r2SCAN molecular dynamics gives the recoil ejection of RuCl from the surface of Cl/Ru(0001) at a coverage of 1.3 atoms/nm² (kick along the outward normal to the group fragment of 1 Ru and 1 Cl as a whole with ligands that it shared with its neighbours, which has 9 Ru-Ru and 2 Cl-Ru bonds to the surface and whose Ru lies 1.95 Å below the highest atom, 0.76 nm² cell at 0 K, one trajectory after a recoil of 8.844 eV) a force pulling the fragment of 1 Ru and 1 Cl back (at 169.09 fs) of 1.11 eV/Å and a force pulling the fragment of 1 Ru and 1 Cl back (at 245 fs) of 0.61 eV/Å.